First-principles data

DFT-PBEsol gives the band of the scissor of PH2 bonded to Si (one mode per cell) at the reacting site after the step PH3(g) → PH2* + H* (at an adatom and the nearest rest atom (bare Si and bare Si)) on clean Si(111)-2×2 with adatoms (1.5 nm² per periodic cell) (remark: not checked against measurements; the product may have lower forms; rough, from few k-points) an in-plane infrared intensity Ix + Iy per cell of 34 km/mol.